Crystal; Space group; Theory; Result
NaPd3O4; Pm-3n; DFT-r2SCAN; "absorptive part of the interband relative permittivity at 3 eV 9.3; absorptive part of the interband relative permittivity at 5 eV 3.8"
TaCrB (tantalum chromium boride); No. 62; DFT-r2SCAN; "absorptive part of the interband relative permittivity at 3 eV 19; absorptive part of the interband relative permittivity at 5 eV 11"
intermetallic FeRh4CuIn2; No. 123; DFT-r2SCAN; "absorptive part of the interband relative permittivity at 0.5 eV 22; absorptive part of the interband relative permittivity at 0.75 eV 19; absorptive part of the interband relative permittivity at 1 eV 28; absorptive part of the interband relative permittivity at 1.25 eV 32; absorptive part of the interband relative permittivity at 1.5 eV 32; absorptive part of the interband relative permittivity at 2 eV 26"
intermetallic BaCu5Al2; No. 71; DFT-r2SCAN; "absorptive part of the interband relative permittivity at 0.5 eV 80; absorptive part of the interband relative permittivity at 0.75 eV 59; absorptive part of the interband relative permittivity at 1 eV 44; absorptive part of the interband relative permittivity at 1.25 eV 37; absorptive part of the interband relative permittivity at 1.5 eV 28; absorptive part of the interband relative permittivity at 2 eV 8.4"